Computed values

CdHg4S2Se3 [Imm2] was studied in r2SCAN, where its lowest optical-branch frequency at the BZ center (negative for an imaginary mode) equals 14.57 1/cm.
HgAsAlSeTe3 [P1, #1] was studied in PET-OMAD-S (machine-learned potential), where its lowest optical-branch frequency at the BZ center (negative for an imaginary mode) equals 35.98 1/cm.